When (H3S)(BF4) (P-1) is calculated with DFT-HSE06, the theoretical VBM–CBM gap is 8.93 eV.
When Cs2LiCoO4 (Fddd) is calculated with DFT-HSE06, the theoretical VBM–CBM gap is 2.42 eV.
We ran DFT-HSE06 on C10H12Se4 (P21/c) and found that its theoretical VBM–CBM gap is 3.92 eV.
When Sr2MnPaO6 (I4/mmm) is calculated with DFT-HSE06, the theoretical VBM–CBM gap is 2.93 eV.
When RbNaSc2Cl8 (R-3) is calculated with r²SCAN+rVV10, the theoretical VBM–CBM gap is 4.99 eV.
We ran DFT-HSE06 on LiBaGaSb2 (I-4m2) and found that its theoretical VBM–CBM gap is 0.34 eV.
When Ca2PbCuF8 (P-1) is calculated with DFT-r2SCAN, the theoretical VBM–CBM gap is 1.91 eV.
We ran DFT-HSE06 on Ca2Ga2Sn2O9 (Pbcn) and found that its theoretical VBM–CBM gap is 4.24 eV.
When Mg2Am3Sb3O14 (R-3m) is calculated with DFT-HSE06, the theoretical VBM–CBM gap is 2.34 eV.
When BaNiCo2Cl8 (P-3) is calculated with r²SCAN+U, the theoretical VBM–CBM gap is 3.20 eV.
We ran DFT-HSE06 on C2H10MoN2O10S2 (C2/c) and found that its theoretical VBM–CBM gap is 4.37 eV.
We ran DFT-HSE06 on CsRb2PbBr5 (Immm) and found that its theoretical VBM–CBM gap is 3.39 eV.
When Ba2LaBiO6 (I4/m) is calculated with DFT-r2SCAN, the theoretical VBM–CBM gap is 2.64 eV. When Ba2LaBiO6 (phase not stated) is measured, the optical gap is 1.77 eV (powder, square-root (indirect-type) extrapolation, diffuse reflectance).
We ran DFT-HSE06 on Cs2MgPu2Se6 (C2/m) and found that its theoretical VBM–CBM gap is 1.31 eV.
When C4H10CaN2O10 (C2/c) is calculated with DFT-HSE06, the theoretical VBM–CBM gap is 5.33 eV.
We ran DFT-HSE06 on Na3PdSc3O8 (R-3m) and found that its theoretical VBM–CBM gap is 3.38 eV.